## Ti diffusion along the coincidence interface between Cu (111) and the (0001) face of β-Si3N4, 9:1 lattice match, 0° rotation, strains of -0.3% and -0.3% in Si3N4
PBEsol results
remark: the same calculation in r2SCAN missed its lab check; an idealized interface
energy difference between substitutional Ti and the most stable state of Ti there: 0.00 eV
relative energy of the substitutional Ti–vacancy pair on Cu sites, referenced to the most stable Ti state there: 0.05 eV
Ti interstitial(cy) energy relative to the Ti ground-state configuration there: 0.28 eV

## Ti diffusion along the coincidence interface of Ru(0001) with Ti-terminated TiN(111), 16:13 lattice match, 13.9° rotation, strains of 0.3% and 0.3% in TiN
r2SCAN results
remark: this method missed its lab check; an idealized interface
energy difference between substitutional Ti and the most stable state of Ti there: 0.00 eV
relative energy of the substitutional Ti–vacancy pair on Ru sites, referenced to the most stable Ti state there: 1.63 eV